Simulation summary

Compound & Space group & Method & Remark & Mixing enthalpy with respect to Imm2 Hf$_3$ZrN$_4$ and Imm2 Hf$_3$TiN$_4$ [meV atom⁻¹] \\
\hline
Hf6ZrTiN8 & Cm & optB88-vdW & doubtful: it includes the strain energy of another functional's geometry & 2.898 \\